Simulation summary

Q: What does HSE give for a missing O atom with added N near the SiO₂/Si(001) interface (model 3) (within non-crystalline SiO₂, 0.4 Å from interface no. 1) (remark: one site in one model; the defect moves or rebonds away from this site; not checked against measurements)?
A: The passivation energy E_pass vs. molecular N₂ (EF = Ev + Eg/2 of Si, exothermic if negative) is -1.58 eV and the ΔE_pass (from NH₃, 3/2 H₂ released, EF at Si midgap, negative if exothermic) is -0.47 eV.

Task: estimate the HSE result for oxygen-vacancy–nitrogen complex near the interface of an amorphous SiO₂ film on amorphous InGaZnO₄ (within non-crystalline InGaZnO₄, 1.3 Å from interface no. 1) (remark: one site in one model; a lower structure may be missing; the passivant doesn't stay bonded at the defect; includes a wider rearrangement of the stack; an unsure charge correction; not checked against measurements).
Answer: energy change on passivation, atoms exchanged with N₂ molecules, Fermi level at midgap of amorphous InGaZnO₄ (negative if exothermic) 0.74 eV and ΔE_pass for NH₃ → passivated defect + 3/2 H₂, EF at midgap of a-InGaZnO₄ (negative = exothermic) 1.86 eV